Calculated properties

Crystal; Symmetry; System; Functional; Formation energy E_f [eV]
trigonal SnGe3C2; P3m1, #156; neutral germanium interstitial, supercell size: 24 atoms, reference: pure elements; PBEsol; 3.10